Simulation summary

EuI4Yb (space group P2/m, No. 10)
functional: r2SCAN+rVV10
average QTAIM charge of Eu: 1.45 e
average QTAIM charge of Yb: 1.49 e
average QTAIM charge of I: -0.73 e

Cu4PdSi (space group C2/m, No. 12)
functional: r²SCAN
remark: metallic, and in good metals electrons carry most of the heat
ratio of bulk to shear moduli (K/G): 4.03
longitudinal elastic wave velocity (vl): 5.04 km/s
transverse sound velocity: 2.18 km/s
average acoustic velocity: 2.46 km/s
TD: 318 K
theoretical minimum κL: 0.99 W/(m·K)